r2SCAN meta-GGA gives tetragonal TiTa₂Al₂ (P4/mbm) a formation energy of -0.3 eV atom⁻¹.
PET-OMat-S (machine-learned potential) predicts that tetragonal Ga₄As₂BiP (I-4) (biaxially strained by -0.8% in the (110) plane) has a mean atomic volume of 25 A^3/atom.